Computed values

DFT-PBEsol gives a Ca atom occupying a Sc lattice site (8-fold site) in Sc₅Si₃ (space group P6₃/mcm, hexagonal) (1 of 30 replaced) a substitution energy E_sub of 1.30 eV.
MACE-MPA-0 (machine-learned potential) predicts that Cd substituting for Zn (site 3 of 3) in Ca2Zn4AlGe3 (space group P-4m2) (1 in 16) has a substitution energy E_sub of 0.49 eV.
SevenNet-l3i5 (machine-learned potential) gives a Bi atom occupying a Hg lattice site in Mg₂CdHgSe₄ (space group I4̄2m, tetragonal) (1 of 4 replaced) a substitution energy E_sub of 0.33 eV.
DFT-HSE06 predicts that a Sb atom occupying a Ge lattice site (site 2 of 4) in Sc₂Nb₃Ge₃ (space group Amm2, orthorhombic) (1 of 12 replaced) has a substitution energy E_sub of 0.45 eV.
DFT-PBEsol gives a Mo atom occupying a Mn lattice site in Mn₃Co (space group P6₃/mmc, hexagonal) (1 of 18 replaced) a substitution energy E_sub of 0.75 eV.
rev-vdW-DF2 predicts that a Se atom occupying a Te lattice site in La₂BiTe (space group R3̄m, rhombohedral) (1 of 7 replaced) (remark: doubtful: it includes the strain energy of another functional's geometry) has a substitution energy E_sub of -0.62 eV.
DFT-HSE06 predicts that a Si atom occupying an Al lattice site in MgLa₂Al (space group P4/mmm, tetragonal) (1 of 8 replaced) (remark: doubtful: it includes the strain energy of another functional's geometry) has a substitution energy E_sub of -0.22 eV.
DFT-r2SCAN gives a Cd atom occupying a Nb lattice site (site 3 of 3) in 4H-NbSe₂ (1 of 12 replaced) (remark: doubtful: it includes the strain energy of another functional's geometry) a substitution energy E_sub of 3.23 eV.
DFT-r2SCAN gives Si substituting for As (next to 2 Bi and 4 Sb) in BiSbAs2 (space group Pm) (1 in 16) a substitution energy E_sub of 0.82 eV.
DFT-PBEsol predicts that a Ga atom occupying a Pb lattice site (site 1 of 2) in Pb₂HfSnO₆ (space group R3, rhombohedral) (1 of 6 replaced) has a substitution energy E_sub of 1.17 eV.
DFT-HSE06 gives an Ag atom occupying a Zn lattice site in Y₂Pd₄ZnSi₃ (space group P4̄m2, tetragonal) (1 of 4 replaced) (remark: doubtful: it includes the strain energy of another functional's geometry) a substitution energy E_sub of 1.13 eV.
vdW-DF-C09 predicts that a Nb atom occupying a Hf lattice site (site 1 of 2) in Hf₂InTe₄ (space group P2/m, monoclinic) (1 of 8 replaced) (remark: doubtful: it includes the strain energy of another functional's geometry) has a substitution energy E_sub of 1.33 eV.
DFT-HSE06 predicts that Fe substituting for V in alpha-V2O5 (space group Pmmn) (1 in 8) (remark: doubtful: it includes the strain energy of another functional's geometry) has a substitution energy E_sub of 6.30 eV.
PET-OMAD-S (machine-learned potential) gives a Pt atom occupying an Ag lattice site in IrAg₂Zn₈ (space group Immm, orthorhombic) (1 of 8 replaced) a substitution energy E_sub of -1.35 eV.
DFT-HSE06 predicts that a Bi atom occupying a Ge lattice site in SnPtGe (space group F4̄3m, cubic) (1 of 8 replaced) has a substitution energy E_sub of 0.72 eV.
BEEF-vdW predicts that Ni substituting for Co in SrCo2Al9 (space group P6/mmm) (1 in 4) has a substitution energy E_sub of 0.19 eV.
DFT-HSE06 predicts that Pd substituting for Au in BaAuSn3 (space group I4mm) (1 in 5) (remark: doubtful) has a substitution energy E_sub of -1.05 eV.
DFT (LDA) gives a Cu atom occupying a Si lattice site in C40 WSi₂ (1 of 18 replaced) (remark: doubtful: it includes the strain energy of another functional's geometry) a substitution energy E_sub of 0.10 eV.
vdW-DF3-opt1 gives a W atom occupying a Ta lattice site in TaNbCo₃Cu (space group R3m, rhombohedral) (1 of 4 replaced) (remark: doubtful: it includes the strain energy of another functional's geometry) a substitution energy E_sub of 0.70 eV.
MACE-MPA-0 (machine-learned potential) gives Ge substituting for Si in La2RhSi3 (space group P6/mmm) (1 in 12) a substitution energy E_sub of 0.11 eV.
DFT-r2SCAN gives Cl substituting for Se in Pb8SSe3Te4 (space group R-3m) (1 in 6) a substitution energy E_sub of -0.06 eV.
N12 predicts that a Si atom occupying a Pd lattice site in L12 TiPd₃ (space group Pm3̄m, cubic) (1 of 24 replaced) has a substitution energy E_sub of 0.87 eV.
DFT-HSE06 gives a Ga atom occupying a Ge lattice site in HfGeS (space group P4/nmm, tetragonal) (1 of 8 replaced) a substitution energy E_sub of -0.13 eV.
BEEF-vdW predicts that a C atom occupying a B lattice site in Nb₂RuB₂ (space group P4/mnc, tetragonal) (1 of 16 replaced) (remark: doubtful: it includes the strain energy of another functional's geometry) has a substitution energy E_sub of 1.41 eV.